DFT results

crystal, space group, system, experiment, theory, remark, surface energy [J m-2]
AgAuSn, I4mm, "(100) slab, film thickness 3.7 Å", -, revPBE, doubtful: it includes the strain energy of another functional's geometry, 0.64
Ni, Fm-3m, "(001) slab, film thickness 21.1 Å", Ni (Fm-3m): mean surface energy 2.3 J/m², r²SCAN, -, 2.55
TaWN2, Pmn21, "(100) slab, film thickness 4.6 Å", -, GGA-PBEsol, -, 1.71
α-quartz GeO2, P3121, "(0001) surface, 9.5 Å film", -, LAK, doubtful: it includes the strain energy of another functional's geometry, 1.05
NbGeCSi, P3m1, "(11-20) surface, 3.7 Å film", -, GGA-PBEsol, -, 1.39
RuNbO4, Cmmm, "(100) slab, film thickness 9.7 Å", -, SevenNet-0 (machine-learned potential), -, 1.10
WMo, Cmmm, "(100) surface, 11.1 Å film", -, PET-OMat-S (machine-learned potential), -, 3.56
hexagonal Gd2O3, -, "(0001) slab, film thickness 5.8 Å", -, PET-OMat-S (machine-learned potential), -, 0.70
rock-salt PbTe, Fm-3m, "(001) slab, film thickness 12.9 Å", -, GGA-PBEsol, -, 0.23
ordered Mg0.5Cd0.5S0.5Te0.5, P3m1, "(11-20) slab, film thickness 6.5 Å", -, PBEsol+D3(BJ), doubtful: it includes the strain energy of another functional's geometry, 0.58
Pt2Ga3, P-3m1, "(0001) slab, film thickness 15.6 Å", -, GGA-PBE, doubtful: it includes the strain energy of another functional's geometry, 0.94
RbMnTe2, I-4m2, "(100) slab, film thickness 8.6 Å", -, AM05, doubtful: it includes the strain energy of another functional's geometry, 0.21
scheelite-type ZrGeO4, -, "(001) slab, film thickness 8.0 Å", -, GGA-PBE, -, 0.84
AlBN2, P3m1, "(11-20) slab, film thickness 5.7 Å", -, PW91, doubtful: it includes the strain energy of another functional's geometry, 0.73
TiNbC, P3m1, "(11-20) slab, film thickness 6.1 Å", -, r²SCAN, -, 2.96
ZrMoN2, P-6m2, "(11-20) slab, film thickness 8.9 Å", -, DFT-LDA, doubtful: it includes the strain energy of another functional's geometry, 2.06
rhombohedral GeSe, -, "(11-20) slab, film thickness 11.7 Å", -, GGA-PBE, doubtful: it includes the strain energy of another functional's geometry, 0.30
epsilon-FeSi-type NiSi, -, "(001) slab, film thickness 4.5 Å", -, DFT-LDA, -, 1.29
CeGa2Al2, I4/mmm, "(100) slab, film thickness 4.2 Å", -, GGA-PBEsol, doubtful: it includes the strain energy of another functional's geometry, 1.24
TiO2(B), -, "(001) slab, film thickness 6.3 Å", "TiO2 (rutile, P42/mnm): mean surface energy 2.2 J/m² (calorimetry)", MACE-MPA-0 (machine-learned potential), -, 0.34
MnZnTe2, R3m, "(11-20) slab, film thickness 4.3 Å", -, PET-OMat-S (machine-learned potential), not the ground state, 0.24
ZrSnS4, Imma, "(110) slab, film thickness 7.6 Å", -, GGA-PBE, -, 0.33
B2 RuSi, -, "(110) slab, film thickness 10.2 Å", -, GGA-PBE, doubtful: it includes the strain energy of another functional's geometry, 1.51
IrSn4, Ccce, "(001) slab, film thickness 9.5 Å", -, r2SCAN+SOC, doubtful: it includes the strain energy of another functional's geometry, 0.95